## dissociation of adsorbed Al(Me-amd)Cl2 into adsorbed AlCl2 and adsorbed Me-amd on the Al/Rh-terminated (110) surface of RhAl, Me-amd: N,N'-dimethylacetamidinate
harmonic transition-state theory on rev-vdW-DF2 results
remark: this method missed its lab check on barriers
log10 of the forward rate coefficient in s⁻¹ at 200 °C: 11.6
log10 of the forward rate coefficient in s⁻¹ at 300 °C: 11.9
log10 of the forward rate coefficient in s⁻¹ at 400 °C: 12.1
log10 of the reaction probability per incident gas molecule at 300 °C: 0.0